ScPb2SbO6 (I4/mmm)
functional: r2SCANh
calculated band gap: 3.90 eV

InBN2 (R3m)
functional: hybrid DFT (HSE06)
calculated band gap: 1.91 eV

SnSiO4 (P21/c), at 7.5 GPa
functional: WC
calculated band gap: 2.38 eV

WNbSSe3 (P3m1)
functional: r2SCAN+D3(BJ)
calculated band gap: 0.00 eV

wurtzite AlN (P63mc), +2.4% uniaxial strain along [0001]
functional: WC
calculated band gap: 4.09 eV
experiment: unstrained AlN (2H, P63mc): band gap = 6.2 eV (direct)

HfPtSi2 (Pmn21), with the lattice vectors of TiPtSi2
functional: DFT (PBEsol)
calculated band gap: 0.00 eV

PdNi3Si4 (Pm), -0.75% biaxial strain in the (001) plane
functional: DFT (PBEsol)
calculated band gap: 0.00 eV

Sn2AsF (Pmn21), on the lattice of Sn2PF
functional: rev-vdW-DF2
calculated band gap: 0.00 eV